Computed values

At the PBEsol+D3(BJ) level, a sheet of In2SeS (P63mc) (1 layer) (remark: doubtful) shows an E_vac − E_CBM of 4.7 eV.

At the DFT-PBE level, the (0001) surface of Au2InGa2 (P63/mmc) (6.6 Å film) shows an average nearest-neighbor distance of 2.634 angstrom, a separation of the film's two opposite outermost atomic planes of 4.309 angstrom and a minimum distance between any two atoms of 2.567 angstrom.

According to DFT-PBEsol, Cd substituting for Li in LiHg3 (P63/mmc) (under +1.2% of biaxial strain in the (0001) plane, 1 in 6) has a density of states within about 0.4 eV of the Fermi energy of 0.282 states/eV per atom.

At the HSE06@PBE level, a 2D form of rhombohedral ordered GaSe₀.₅S₀.₅ (#160) (1-layer) (remark: doubtful) shows an E_vac − E_CBM of 3.6 eV.

According to DFT (LDA), a film, in (110) orientation, of CsI (thickness ~10 Å, Rb replacing the outermost Cs atoms) has a calculated direct gap Eg,dir of 2.996 eV.

According to SevenNet-0 (machine-learned potential), trigonal YInN₂ (#156) has a stiffness matrix element C44 of 40.19 GPa and a highest phonon frequency at q = 0 for the cell used in the calculation of 494.0 1/cm.

According to RPBE, Si(Zr)⁰ (8-fold site) in tetragonal HfZr₂SiO₈ (#82) (24-atom host supercell, chemical potentials taken from the elemental phases) (remark: doubtful: it includes the strain energy of another functional's geometry) has an E_form of 6.5 eV.

At the DFT-r2SCAN level, Bi(Sn) in tetragonal CoSn₂ (#140) (1/16 substitution) shows a density of states within about 0.4 eV of the Fermi energy of 0.513 states/eV per atom.

At the DFT-PBEsol level, monoclinic Nb₂W₃(1 1 0) (#12) (thickness t = 4.3 Å) shows a density of states within about 0.2 eV of the Fermi energy of 1.034 states/eV per atom.

At the DFT-PBEsol level, Ti(Hf) in cubic HfMo₂ (#227) (1/8 substitution) shows a density of states within about 0.4 eV of the Fermi energy of 0.587 states/eV per atom.

At the MACE-MPA-0 (machine-learned potential) level, V(O)⁰ (site 2 of 3) in orthorhombic SiO₂ (#74) (36-atom supercell, O-rich conditions) shows an E_form of 6.0 eV.

According to DFT-PBEsol, orthorhombic ScCoSn(1 1 0) (#69) (thickness t = 6.8 Å) has a work function φ of 3.6 eV.